Crystal; Space group; Theory; Long-wavelength refractive index; Electronic part of the relative permittivity (εel); Real refractive index (589 nm); Abbe coefficient; Direct absorption onset at α = 1 μm⁻¹ [eV]; Calculated offset of the absorption onset above the band gap [eV]
LaKFr2I6; Fm-3m; r2SCAN+rVV10 shifted to the HSE06 gap; 1.82; 3.31; 1.88; 21; 4.46; 0.07